Computed values

Compound	Case	Theory	Remark	Final-state energy with products adsorbed, relative to reactants at infinite separation [eV]
Ru(0001) (clean surface)	reaction AlMe3 → AlMe2* + Me* (AlMe3 = trimethylaluminium) at a full inhibitor layer of butanethiol (bound by BuSH → C4H9S* + ½ H2; 5.7 per nm²), less one molecule per cell,, 1.57 nm² cell	rev-vdW-DF2//r2SCAN+rVV10	not checked against measurements	-0.90